monoclinic Ag3Cu3Sn2 (space group Pm); PET-OMAD-S (machine-learned potential); bulk modulus K 100 GPa